DFT-r2SCAN predicts that Be₄H₇Br [Pmn2₁] has an electron mass (along a) of 0.42 m_e, an electron mass (along b) of 0.75 m_e and an electron mass (along c) of 0.99 m_e.
r2SCAN+rVV10 gives Ba3AsN [Pnma] an electron mass (along a) of 0.53 m_e, an electron mass (along b) of 0.62 m_e and an electron mass (along c) of 1.7 m_e.
DFT-r2SCAN gives YbAlO₃ perovskite an electron mass (along b) of 14 m_e, an electron mass (along c) of 25 m_e and an electron mass (along a) of 26 m_e.
DFT-r2SCAN gives Y₂H₄S [R3̄m] an electron mass (in the ab plane) of 0.65 m_e and an electron mass (along c) of 0.42 m_e.
DFT-r2SCAN gives KCu₂P [I4₁/amd] an electron mass (in the ab plane) of 0.15 m_e and an electron mass (along c) of 5.4 m_e.
r2SCAN+rVV10 predicts that Ca₃SbAs [Cmce] has an electron mass (along a) of 0.15 m_e, an electron mass (along c) of 0.27 m_e and an electron mass (along b) of 0.33 m_e.
r2SCAN+rVV10 predicts that C₁₀H₁₈CaCl₂N₂O₄ [P2₁/c] has an electron mass (along b) of 5.5 m_e, an electron mass (at 2° from c) of 6.8 m_e and an electron mass (at 2° from the normal to the bc plane) of 47 m_e.
r2SCAN+U gives Li₄FeGeO₆ [C2] an electron mass (at 12° from [10−1]) of 4.4 m_e, an electron mass (along b) of 6.0 m_e and an electron mass (at 13° from [101]) of 7.4 m_e.